Computed values

| formula | symmetry | system | functional | remark | result |
|---|---|---|---|---|---|
| chromium(III) oxychloride | - | chromium-site tin in a sheet, 1/8 substitution | DFT-PBEsol | - | lattice parameter a 3.250 Å; lattice parameter b 3.843 Å; vertical distance between the top and bottom atoms 5.284 Å; average nearest-neighbor distance at the 4-coordinate dopant site 2.268 Å; areal strain based on area per atom 3.076 % |
| Cu4ICl3 | R3m | under -1% of biaxial strain in the (111) plane (on the ordered crystal's own axes) | GFN1-xTB (tight binding) | doubtful: it relaxed to a cell whose proportions differ from the given one's by over 8% | theoretical largest Eg near the Fermi energy 1.697 eV; theoretical highest occupied to lowest unoccupied eigenvalue gap 1.697 eV |
| Bi1 Li1 Se1 Te1 | Pmn2₁, No. 31 | - | DFT-PBEsol | without LO-TO splitting | highest optical phonon frequency at Γ 421 1/cm |
| In1 N6 Sc4 Y1 | Cmmm, No. 65 | neutral indium on the scandium site (site 2 of 2), 24 atoms per supercell | mBJ | - | theoretical largest Eg near the Fermi energy 1.441 eV; theoretical highest occupied to lowest unoccupied eigenvalue gap 1.441 eV |
| Bi2 Ca1 | - | thin film exposing the (001) face, thickness ~9 Å, La replacing the outermost Ca atoms | LDA (VWN) | doubtful | density of states N(E) averaged over approximately EF ± 0.2 eV 0.549 states/eV per atom |
| rhombohedral aluminium carbide | R3̄m, No. 166 | (112̄0) surface, film thickness 8.3 Å | PBE+D3(BJ) | - | electron affinity (EA) 3.8 eV |
| marcasite-type ruthenium diarsenide | Pnnm, No. 58 | (1 0 0) surface, film thickness 13.7 Å | DFT-r2SCAN | - | vacuum work function 4.9 eV |
| indium(III) phosphide | Imm2, No. 44 | phosphorus-site tin, (110)-oriented, in-plane biaxial strain of -1.2%, 1 of 16 sites doped | DFT (LDA) | doubtful: it includes the strain energy of another functional's geometry | substitution energy E_sub 1.6 eV |
| ordered W₀.₇₅Mo₀.₂₅B₂ | P3m1, No. 156 | - | RPBE | - | density of states N(E) averaged over approximately EF ± 0.4 eV 0.288 states/eV per atom |
| As1 Bi1 Ga2 | R3m, No. 160 | arsenic-site tin, 1/13 substitution | MACE-MPA-0 (machine-learned potential) | - | substitution energy E_sub 0.5 eV |
| Ge1 Sb2 Se3 Sn1 Te2 | Cm, No. 8 | - | DFT-r2SCAN | - | mixing energy relative to SnGeSb₂Te₅ and SnGeSb₂Se₅ in the Cm structure 3.802 meV/atom |
| MgZnSSe | P3m1 | Fe substituting for Zn (site 3 of 4), 8.33% Fe | DFT-PBE | - | lattice parameter a 4.037 Å; c lattice constant 26.47 Å; average nearest-neighbor distance at the 4-coordinate dopant site 2.426 Å; volumetric strain based on volume per atom -0.086 % |